{"compound": "pseudomorphic tantalum on tungsten (100)", "system": "3-monolayer film", "method": "r²SCAN+rVV10", "remark": "the slab's magnetism may be an artefact", "electron work function [eV]": 4.28, "shortest adlayer–W(substrate) interatomic distance, first adlayer [Å]": 2.79, "q_Bader per atom (first layer) [e]": 0.44, "abs(ms) per atom in the topmost layer, Hirshfeld partitioning [μB]": 0.00, "d-band center of the top layer relative to the Fermi level [eV]": 0.78}
{"compound": "wurtzite GaN(0001) sandwiched between short-circuited N-terminated MoN(0001) electrodes", "system": "monodomain film of 8 cation layers, abrupt interfaces, MoN in the NiAs structure strained to match it, layer 1 at the tail of the polarization vector", "method": "r²SCAN+rVV10", "remark": "not checked against measurements; an electrode reconstructed", "DOS at the Fermi level in cation layer 7 [per eV per cation]": 0.0070, "DOS at the Fermi level in cation layer 8 [per eV per cation]": 0.012}